According to r²SCAN+rVV10, the etch step (*Ge)2(*SiH)GeH + H2O2(g) → (*Ge)2GeH(OH) + *SiH(OH) (H2O2 breaking the Ge-Si dimer bond) on Si₀.₅Ge₀.₅(100)-(2×1) slab with every dimer atom bonded to a single H (1.22 nm² cell) (remark: one random arrangement of the alloy) has a zero-point energy correction to the reaction energy, from separated reactants to product of 0.06 eV.

At the r²SCAN+rVV10 level, the etch step (*Si)2(*SiF)SiF + H(g) → (*Si)2SiHF + *SiF• (H• breaking the Si-Si dimer bond) on mono-F-terminated Si(100)-(2×1) (one F bonded to each dimer atom) (1.18 nm² cell) shows a zero-point energy correction to the reaction energy, from separated reactants to product of 0.20 eV.

At the r²SCAN+rVV10 level, the reaction C2H4(g) → C2H4* (addition to dangling bonds; one C atom bonds to each site) at two neighbouring top atoms (bare Si and bare Si) on 4H-SiC(0001), otherwise H-terminated (0.98 nm² cell) (remark: its electronic state is in doubt) shows a zero-point energy correction to the reaction energy from the separated reactants to the product of 0.13 eV.